DFT results

## rhombohedral LaScO3 (lanthanum scandate) (R-3c)
r2SCAN shifted to the HSE06 gap results
threshold energy for direct absorption of 1 per micrometer: 6.04 eV
calculated absorption onset relative to the band gap: 0.23 eV
threshold energy for direct absorption of 10 per micrometer: 6.20 eV
optical absorption coefficient for vertical transitions at a wavelength of 589 nm: 0.00 per μm
photovoltaic efficiency limit of a 0.5 μm film from direct optical transitions: 0.0 %

## hexagonal LaGdH2I4 (P-6m2)
r2SCAN+rVV10 shifted to the HSE06 gap results
threshold energy for direct absorption of 1 per micrometer: 3.81 eV
calculated absorption onset relative to the band gap: 0.12 eV
threshold energy for direct absorption of 10 per micrometer: 4.57 eV
optical absorption coefficient for vertical transitions at a wavelength of 589 nm: 0.00 per μm
photovoltaic efficiency limit of a 0.5 μm film from direct optical transitions: 0.3 %

## trigonal Rb3MgHg2F9 (P-3m1)
r2SCAN shifted to the HSE06 gap results
threshold energy for direct absorption of 1 per micrometer: 4.14 eV
calculated absorption onset relative to the band gap: 0.31 eV
threshold energy for direct absorption of 10 per micrometer: 5.85 eV
optical absorption coefficient for vertical transitions at a wavelength of 589 nm: 0.00 per μm
photovoltaic efficiency limit of a 0.5 μm film from direct optical transitions: 0.0 %

## orthorhombic Li5BSe4 (Pmmn)
r2SCAN shifted to the HSE06 gap results
threshold energy for direct absorption of 1 per micrometer: 4.01 eV
calculated absorption onset relative to the band gap: 0.41 eV
threshold energy for direct absorption of 10 per micrometer: 4.34 eV
optical absorption coefficient for vertical transitions at a wavelength of 589 nm: 0.00 per μm
photovoltaic efficiency limit of a 0.5 μm film from direct optical transitions: 0.0 %

## tetragonal Sr3CdF8 (I4/mmm)
r2SCAN shifted to the HSE06 gap results
threshold energy for direct absorption of 1 per micrometer: 7.64 eV
calculated absorption onset relative to the band gap: 0.34 eV
threshold energy for direct absorption of 10 per micrometer: 8.08 eV
optical absorption coefficient for vertical transitions at a wavelength of 589 nm: 0.00 per μm
photovoltaic efficiency limit of a 0.5 μm film from direct optical transitions: 0.0 %

## C8H9CoNO6 (P-1)
r2SCAN+rVV10 shifted to the HSE06 gap results
threshold energy for direct absorption of 1 per micrometer: 4.03 eV
calculated absorption onset relative to the band gap: 0.33 eV
threshold energy for direct absorption of 10 per micrometer: 5.04 eV
optical absorption coefficient for vertical transitions at a wavelength of 589 nm: 0.00 per μm
photovoltaic efficiency limit of a 0.5 μm film from direct optical transitions: 0.1 %

## hexagonal BaTiO3 (P63/mmc)
r2SCAN shifted to the HSE06 gap results
threshold energy for direct absorption of 1 per micrometer: 3.65 eV
calculated absorption onset relative to the band gap: 0.34 eV
threshold energy for direct absorption of 10 per micrometer: 4.19 eV
optical absorption coefficient for vertical transitions at a wavelength of 589 nm: 0.00 per μm
photovoltaic efficiency limit of a 0.5 μm film from direct optical transitions: 0.8 %

## RbAgThS3 (Cmcm)
r2SCAN+rVV10 shifted to the HSE06 gap results
threshold energy for direct absorption of 1 per micrometer: 3.62 eV
calculated absorption onset relative to the band gap: 0.24 eV
threshold energy for direct absorption of 10 per micrometer: 3.94 eV
optical absorption coefficient for vertical transitions at a wavelength of 589 nm: 0.00 per μm
photovoltaic efficiency limit of a 0.5 μm film from direct optical transitions: 0.9 %

## rhombohedral KBiIn2Cl6 (R3)
r2SCAN+rVV10 shifted to the HSE06 gap results
threshold energy for direct absorption of 1 per micrometer: 3.65 eV
calculated absorption onset relative to the band gap: 0.17 eV
threshold energy for direct absorption of 10 per micrometer: 4.32 eV
optical absorption coefficient for vertical transitions at a wavelength of 589 nm: 0.00 per μm
photovoltaic efficiency limit of a 0.5 μm film from direct optical transitions: 0.8 %

## triclinic C3H3KN10O2 (P-1)
r2SCAN+rVV10 shifted to the HSE06 gap results
threshold energy for direct absorption of 1 per micrometer: 4.24 eV
calculated absorption onset relative to the band gap: 0.13 eV
threshold energy for direct absorption of 10 per micrometer: 4.40 eV
optical absorption coefficient for vertical transitions at a wavelength of 589 nm: 0.00 per μm
photovoltaic efficiency limit of a 0.5 μm film from direct optical transitions: 0.0 %

## triclinic KMnMo2O8 (P-1)
r2SCAN+U shifted to the HSE06 gap results
threshold energy for direct absorption of 1 per micrometer: 3.28 eV
calculated absorption onset relative to the band gap: 0.10 eV
threshold energy for direct absorption of 10 per micrometer: 4.62 eV
optical absorption coefficient for vertical transitions at a wavelength of 589 nm: 0.00 per μm
photovoltaic efficiency limit of a 0.5 μm film from direct optical transitions: 1.3 %

## monoclinic Zn3TeO6 (zinc orthotellurate) (C2/c)
r2SCAN shifted to the HSE06 gap results
threshold energy for direct absorption of 1 per micrometer: 3.82 eV
calculated absorption onset relative to the band gap: 0.58 eV
threshold energy for direct absorption of 10 per micrometer: 4.48 eV
optical absorption coefficient for vertical transitions at a wavelength of 589 nm: 0.00 per μm
photovoltaic efficiency limit of a 0.5 μm film from direct optical transitions: 0.5 %

## monoclinic TlSrMnCl5 (C2/c)
r2SCAN+U+rVV10 shifted to the HSE06 gap results
threshold energy for direct absorption of 1 per micrometer: 5.42 eV
calculated absorption onset relative to the band gap: 0.03 eV
threshold energy for direct absorption of 10 per micrometer: 5.80 eV
optical absorption coefficient for vertical transitions at a wavelength of 589 nm: 0.00 per μm
photovoltaic efficiency limit of a 0.5 μm film from direct optical transitions: 0.0 %

## rhombohedral K2InGaF6 (R-3)
r2SCAN shifted to the HSE06 gap results
threshold energy for direct absorption of 1 per micrometer: 4.78 eV
calculated absorption onset relative to the band gap: 0.25 eV
threshold energy for direct absorption of 10 per micrometer: 4.89 eV
optical absorption coefficient for vertical transitions at a wavelength of 589 nm: 0.00 per μm
photovoltaic efficiency limit of a 0.5 μm film from direct optical transitions: 0.0 %

## tetragonal Tl3ZnBr5 (I4/mcm)
r2SCAN shifted to the HSE06 gap with spin–orbit coupling results
threshold energy for direct absorption of 1 per micrometer: 3.46 eV
calculated absorption onset relative to the band gap: 0.11 eV
threshold energy for direct absorption of 10 per micrometer: 3.76 eV
optical absorption coefficient for vertical transitions at a wavelength of 589 nm: 0.00 per μm
photovoltaic efficiency limit of a 0.5 μm film from direct optical transitions: 1.5 %

## orthorhombic ordered Mg0.75Zn0.25O (Pmmm)
r2SCAN shifted to the HSE06 gap results
threshold energy for direct absorption of 1 per micrometer: 5.69 eV
calculated absorption onset relative to the band gap: 0.80 eV
threshold energy for direct absorption of 10 per micrometer: 6.15 eV
optical absorption coefficient for vertical transitions at a wavelength of 589 nm: 0.00 per μm
photovoltaic efficiency limit of a 0.5 μm film from direct optical transitions: 0.0 %